DFT results

orthorhombic Bi₄La₃Y [Cmmm, #65] by r2SCAN+rVV10 -> plasma frequency 1.21 eV, rms Fermi velocity 4.58 ×10⁵ m/s, resistivity times mean free path 161 ×10⁻¹⁶ Ω m², lowest plasma frequency 1.15 eV, highest plasma frequency 1.30 eV, resistivity times mean free path along best axis 142 ×10⁻¹⁶ Ω m²
tetragonal Ag₂F₆Hf [P4₂/mnm, #136] by r2SCAN -> electrons per atom (filled shells, Ag 4d) 10, band centre from the valence band top (filled shells, Ag 4d) -0.71 eV, electrons per atom (filled shells, Hf 5d) 1.4, band centre from the valence band top (filled shells, Hf 5d) -5.15 eV, electrons per atom (filled shells, F 2p) 5.6, band centre from the valence band top (filled shells, F 2p) -4.21 eV
tetragonal NiPd₆Ta₂ [P4₂/mnm, #136] by r2SCAN -> energy of formation -0.4 eV per atom
Tl3Bi2NpSe6 [C2/m] by r2SCAN+rVV10 shifted to the HSE06 gap -> computed onset above band gap 0.45 eV, onset of direct absorption at 10 per μm 2.26 eV, direct absorption at 589 nm 6.4 per μm, efficiency of an ideal solar cell 0.5 μm thick by direct absorption 21.1 %
monoclinic Ca₂N₄PuSc [P2/m, #10] by r2SCAN -> electron mass (at 2° from a) 0.97 m_e, electron mass (along b) 2.2 m_e, electron mass (at 2° from the normal to the ab plane) 6.8 m_e
monoclinic C₁₆H₁₄CdN₆ [P2₁/c, #14] by r2SCAN+rVV10 -> computed least direct gap 2.12 eV
rhombohedral O₂₄P₆Ta₃Te [R3, #146] by r2SCAN -> volume 14 Å³ per atom
orthorhombic Ag₅InMg₇ [Imm2, #44] by r2SCAN -> volume 20 Å³ per atom
Cs3U2O6(PO4) [C2/c] by r2SCAN -> distance to the next valence band 0.00 eV
orthorhombic Ba₃S₇Ta₂ [Cmmm, #65] by r2SCAN+rVV10 -> mean Bader charge (Ba) 1.50 e, mean Bader charge (Ta) 2.03 e, mean Bader charge (S) -1.22 e
rhombohedral CaLa₂Mg₉ [R-3m, #166] by r2SCAN -> nearest neighbours (Mg–Mg) 3.05 Å, nearest neighbours (Ca–Mg) 3.56 Å, nearest neighbours (La–Mg) 3.59 Å
monoclinic HfPu₂Se₆Tl₂ [C2/m, #12] by r2SCAN+rVV10 -> effective density of valence states at 300 K 1.9e+19 per cm³, distance to the next valence band of its spin 0.16 eV, distance to the valence top of the other spin 0.61 eV
orthorhombic La₂Te₅ [Cmcm, #63] by r2SCAN+rVV10 -> permittivity at 633 nm (ε1) 1.6, permittivity at 633 nm (ε2) 2.8
monoclinic Cl₄F₂GeTl₂ [C2/m, #12] by r2SCAN+rVV10 -> energy above hull 35 meV/atom, cohesive energy 3.34 eV/atom, density 5.49 g/cm³, formation energy with spin-orbit coupling -1.546 eV/atom
orthorhombic BaCuSn₄ [Cmcm, #63] by r2SCAN -> reflectance (450 nm) 67 %, reflectance (550 nm) 69 %, reflectance (633 nm) 71 %, reflectance (650 nm) 71 %
orthorhombic C₁₆H₁₄O₂ [P2₁2₁2, #18] by r2SCAN+rVV10 -> mean electron mass 3.90 electron masses